crystal  symmetry  case  method  remark  result
a-La2O3/a-SiO2 stack  -  O atom (bonded to 4 La at 2.31 to 2.96 Å; 5.3 Å into the amorphous La2O3 from the interface) in a stack  hybrid DFT (HSE06)  one small model of the interface  intrinsic-atomic-orbital (IAO) charge of O (ground state) -0.77 e
gaseous SiMe3(iBu)  -  -  PBE0-D3(BJ)  -  shortest Si-C distance (centre to ligand) 1.877 Å; longest Si-C distance (centre to ligand) 1.888 Å; intrinsic atomic orbital charge on the central Si 1.17 e; Bader charge on the central Si 2.84 e
(101) surface of α-cristobalite SiO2 with 4.9 Q³ silanols/nm²  -  band of the Mo-O stretch of O bonded to Mo and Si (mixed with the Si-O stretch of O bonded to Mo and Si; one mode per cell) at the reacting site after the step O-MoCl4* + NH3 → O-MoCl3(NH2)* + HCl (earlier: MoCl5 binds at O-H and loses Cl as HCl), supercell cross-section 1.6 nm²  DFT (PBEsol)  the product may have lower forms  mean length of the stretching bonds 1.801 Å
CH2CCCHCHC(a) → CHCCCHCHC(a) + H(a) on the Rh(211) facet  -  -  harmonic transition-state theory on r2SCAN+rVV10//rev-vdW-DF2  the same calculation in rev-vdW-DF2 missed its lab check on barriers; the slab's lower magnetic state isn't used  log10 of the forward rate constant in s⁻¹ (200 °C) 7.6; log10 of the forward rate constant in s⁻¹ (300 °C) 8.6; log10 of the forward rate constant in s⁻¹ (400 °C) 9.3; log10 of the backward rate constant in s⁻¹ (300 °C, per site at unit coverages) 6.1
an O vacancy holding one H in amorphous In-Zn oxide (In:Zn = 1:1)  -  -  DD-PBE0  a learned potential made the glass; not checked against measurements; leaves out levels buried in the valence band; some of its traps are shallow in r2SCAN, and may ionise in a larger cell  standard deviation over sites of the filled Kohn-Sham defect level (charge -1) 0.24 eV
gaseous LaF2  -  name: lanthanum difluoride  ωB97M-V//ωB97X-D3(BJ)  the ion may have a lower form  change in the anion's energy on relaxing from the neutral's geometry 0.03 eV
RhSi  Pnma  (102) surface, outer planes as cut: Si/Rh/Si/RhSi at depths of 0.0/0.3/0.4/0.8 Å, axes: 5.6 × 3.1 × 6.4 Å  RPBE//rev-vdW-DF2  not checked against measurements  surface energy (at mid-range chemical potentials) 1.79 J/m²
amorphous In-Ga-Zn-O (In:Ga:Zn = 1:1:2)  -  O atom (bonded to 3 In and 1 Ga; 3.90 Å from the defect) at an O vacancy holding two H (charge 0; as two H on metals; the missing O was bonded to 2 In and 2 Zn; nearest metals Zn at 1.8 Å, In at 2.2 Å, In at 2.4 Å, Zn at 3.0 Å and Ga at 3.4 Å)  DFT (r2SCAN)  such values missed their lab check; a learned potential made the glass  quadrupole coupling C_Q of ¹⁷O 3.24 MHz; field-gradient asymmetry η 0.88